DFT results

* non-crystalline In–Ga–Zn oxide with [In]:[Ga]:[Zn] = 4:2:3, In atom (bonded to 5 O and 1 H; to 6 O without the defect; 2.40 Å from the defect) at interstitial H (charge -1; as H on metal; nearest metals Zn at 1.6 Å, In at 1.9 Å, In at 2.4 Å, In at 3.1 Å and In at 3.2 Å): HSE06 on r²SCAN geometries (remark: such values missed their lab check, which had only other elements; a learned potential made the glass; usually not the lowest form at this charge; includes a lasting rearrangement of the glass) quadrupole coupling C_Q of ¹¹⁵In -224 MHz